DFT results

Calculations on Ir_Mo (site 1 of 2) in beta′-MoO3 (site fraction 1/8) with GGA-PBEsol (remark: doubtful: the moment doesn't fit the electron count, so bands are partly filled on this k-mesh) yield a cell spin magnetic moment of 2.333 μB and a largest local spin magnetic moment μ_spin of 0.724 μB.